DFT results

[DD-PBE0 on HSE06 geometries] diamond cubic Si (Fd-3m), cadmium on a lattice site (CdSi), charge -1, spin 1/2, about Cs symmetry, nucleus: Si with 4 Si at 2.34 to 2.36 Å, 6.12 Å from the atom with the most spin (remark: sensitive to the k-mesh): spin density integrated over the atom's Voronoi cell = 0.020 electrons
[DD-PBE0 on HSE06 geometries] Si2N2O (Cmc21), P on Si's site next to interstitial H, charge -1, spin 1/2, about C1 symmetry, nucleus: P with 1 O at 1.63 Å and 1 N at 1.76 Å, part of the defect and with the most spin (remark: this charge is never the stable one): spin density integrated over the atom's Voronoi cell = 0.683 electrons
[HSE06] wurtzite GaN, nickel substitutional on gallium (NiGa), charge 0, spin 3/2, about C3v symmetry, nucleus: Ni with 4 N at 1.94 to 1.95 Å, part of the defect and with the most spin: spin density integrated over the atom's Voronoi cell = 1.977 electrons, l = 0 projected spin population in the atom's PAW sphere = -0.002 electrons, atomic p spin population ρp (PAW sphere) = 0.054 electrons, d-orbital spin population in the atom's PAW sphere = 1.842 electrons
[HSE06] ferroelectric orthorhombic HfO2, oxygen–hydrogen defect pair (O_i–H_i), charge 0, spin 1/2, about C1 symmetry, nucleus: Hf with 8 O at 2.07 to 2.25 Å, 2.22 Å from the atom with the most spin (remark: this charge is never the stable one; the electron may be partly the host's own): spin density integrated over the atom's Voronoi cell = -0.010 electrons, l = 0 projected spin population in the atom's PAW sphere = -0.001 electrons, atomic p spin population ρp (PAW sphere) = -0.001 electrons, d-orbital spin population in the atom's PAW sphere = -0.010 electrons
[HSE06] β-Si3N4 (P63/m), sulfur substitutional on nitrogen (SN), charge -2, spin 1/2, on the N site with 3 Si at a mean 1.74 Å, about C1 symmetry, nucleus: Si with 4 N at 1.71 to 1.75 Å, 3.04 Å from the atom with the most spin (remark: this charge is never the stable one): spin density integrated over the atom's Voronoi cell = 0.018 electrons, l = 0 projected spin population in the atom's PAW sphere = 0.007 electrons, atomic p spin population ρp (PAW sphere) = 0.008 electrons, d-orbital spin population in the atom's PAW sphere = 0.002 electrons
[r²SCAN on HSE06 geometries] zincblende Si0.5Ge0.5, silicon vacancy (VSi), an ordered alloy, charge -1, spin 3/2, about Td symmetry, nucleus: Ge with 3 Si at 2.42 Å, with the most spin, mean of 4 alike: spin density integrated over the atom's Voronoi cell = 0.341 electrons
[DD-PBE0 on HSE06 geometries] low quartz (SiO2), nitrogen interstitial (N_i), charge 0, spin 1/2, about C1 symmetry, nucleus: Si with 4 O at 1.61 Å, 3.73 Å from the atom with the most spin: spin density integrated over the atom's Voronoi cell = 0.000 electrons
[HSE06] monoclinic ZrO2 (P21/c), vacancy–nitrogen defect pair (VO–NO), charge 0, spin 1/2, on the O site with 4 Zr at a mean 2.21 Å and the O site with 3 Zr at a mean 2.09 Å, about C1 symmetry, nucleus: Zr with 7 O at 2.06 to 2.28 Å, 3.39 Å from the atom with the most spin: spin density integrated over the atom's Voronoi cell = 0.006 electrons, l = 0 projected spin population in the atom's PAW sphere = 0.002 electrons, d-orbital spin population in the atom's PAW sphere = 0.005 electrons
[DD-PBE0 on HSE06 geometries] 4H-SiC (P63mc), vacancy–titanium defect pair (VSi–TiSi), 4H polytype, charge -3, spin 1/2, on the hexagonal site of Si and the quasi-cubic site of Si, about C1 symmetry, nucleus: Si with 4 C at 1.83 to 1.90 Å, 1.83 Å from the atom with the most spin: spin density integrated over the atom's Voronoi cell = 0.008 electrons
[r²SCAN on HSE06 geometries] α-Al2O3 (R-3c), nitrogen–carbon defect pair (NO–CO), charge +1, spin 1, about C1 symmetry, nucleus: Al with 5 O at 1.84 to 2.00 Å and 1 C at 2.14 Å, 2.14 Å from the atom with the most spin (remark: the ground state is unsure): spin density integrated over the atom's Voronoi cell = 0.075 electrons
[DD-PBE0 on HSE06 geometries] ordered Hf0.5Zr0.5O2 (Pc), lanthanum substitutional on zirconium (LaZr), polar orthorhombic phase, Hf and Zr in alternate (001) planes, charge +2, spin 3/2, about C1 symmetry, nucleus: Hf with 7 O at 2.02 to 2.32 Å, 5.11 Å from the atom with the most spin (remark: a lower, rearranged state exists; the ground state is unsure; the defect's images may have set the spin's place): spin density integrated over the atom's Voronoi cell = -0.011 electrons
[PBEsol on HSE06 geometries] wurtzite ZnO (P63mc), zinc–nitrogen defect pair (Zn_i–N_O), charge +2, spin 1/2, about C1 symmetry, nucleus: Zn with 4 O at 1.92 to 2.26 Å, 1 N at 2.11 Å and 5 Zn at 2.48 to 2.65 Å, part of the defect, 2.11 Å from the atom with the most spin: spin density integrated over the atom's Voronoi cell = 0.003 electrons
[HSE06] c-In2O3, cobalt substitutional on indium (CoIn), charge 0, spin 2, on the In site with 6 O at a mean 2.18 Å, about S6 symmetry, nucleus: Co with 6 O at 2.06 to 2.08 Å, part of the defect and with the most spin: spin density integrated over the atom's Voronoi cell = 3.234 electrons, atomic p spin population ρp (PAW sphere) = 0.002 electrons, d-orbital spin population in the atom's PAW sphere = 3.204 electrons
[PBEsol on HSE06 geometries] wurtzite AlN, chlorine substitutional on nitrogen (ClN), charge -1, spin 1/2, about Cs symmetry, nucleus: Al with 4 N at 1.87 to 1.90 Å, 5.22 Å from the atom with the most spin, mean of 2 alike: spin density integrated over the atom's Voronoi cell = 0.003 electrons